Ca2CoTeO6 [P21/c], Sr substituting for Ca, 1 in 8 by r2SCAN+rVV10 (remark: doubtful: it includes the strain energy of another functional's geometry) -> substitution energy 0.3 eV